| formula | case | theory | remark | ¹⁷O QCC (C_Q) [MHz] | electric field gradient asymmetry parameter |
|---|---|---|---|---|---|
| amorphous InGaZnO₄ quenched at 270 K/ps | O atom (neighbours Ga at 1.88 Å (which has 4 O), Zn at 2.02 Å (4 O), Zn at 2.07 Å (4 O), In at 2.35 Å (5 O); 2.53 Å from the defect) at interstitial H (charge -1; as H on metal; nearest metals Zn at 1.6 Å, In at 1.8 Å, Ga at 2.5 Å, Zn at 3.0 Å and In at 3.2 Å) | HSE06 on r2SCAN geometries | such values missed their lab check; a learned potential made the glass; usually not the lowest form at this charge | -2.65 | 0.49 |